{"formula": "TiTaNb₂C₃(112̄0) slab", "sg": "R3m, rhombohedral", "case": "6.2 Å film", "xc": "r²SCAN", "surface energy [J/m2]": 3.40}
{"formula": "Ti₂N₂O(010) slab", "sg": "Cmc2₁, orthorhombic", "case": "12.0 Å film", "xc": "LDA", "remark": "doubtful: it includes the strain energy of another functional's geometry", "surface energy [J/m2]": 1.56}
{"formula": "PtNiSb₄(110) slab", "sg": "P2/m, monoclinic", "case": "12.6 Å film", "xc": "HSE", "remark": "doubtful: it includes the strain energy of another functional's geometry", "surface energy [J/m2]": 0.65}
{"formula": "LaCoPO(100) slab", "sg": "P4/nmm, tetragonal", "case": "9.7 Å film", "xc": "GGA-PBEsol", "surface energy [J/m2]": 1.07}
{"formula": "TaFeB(101̄0) slab", "sg": "P6̄2m, hexagonal", "case": "20.5 Å film", "xc": "HSE", "remark": "doubtful: it includes the strain energy of another functional's geometry", "surface energy [J/m2]": 3.93}
{"formula": "La2Y2Ge2O", "sg": "I4/mmm", "case": "(100) surface, 11.3 Å film", "xc": "MACE-MPA-0 (machine-learned potential)", "surface energy [J/m2]": 0.88}
{"formula": "NbPd₈(100) slab", "sg": "I4/mmm, tetragonal", "case": "8.2 Å film", "xc": "SevenNet-l3i5 (machine-learned potential)", "surface energy [J/m2]": 1.45}
{"formula": "Pt₅PdCu₄(110) slab", "sg": "P4/mmm, tetragonal", "case": "5.8 Å film", "xc": "EAM (force field)", "surface energy [J/m2]": 2.37}
{"formula": "Ta₂Mn(001) slab", "sg": "I4/mmm, tetragonal", "case": "19.3 Å film", "xc": "r²SCAN", "surface energy [J/m2]": 3.35}
{"formula": "Pd3CuZn", "sg": "Cmcm", "case": "(001) surface, 6.1 Å film", "xc": "GGA-PBEsol", "surface energy [J/m2]": 1.77}
{"formula": "Rh₅Zn₄Si(110) slab", "sg": "P4/mmm, tetragonal", "case": "8.3 Å film", "xc": "GGA-PBEsol", "surface energy [J/m2]": 1.94}
{"formula": "W₅Ag(010) slab", "sg": "Cmmm, orthorhombic", "case": "13.9 Å film", "xc": "HISS", "remark": "doubtful: it includes the strain energy of another functional's geometry", "surface energy [J/m2]": 5.04}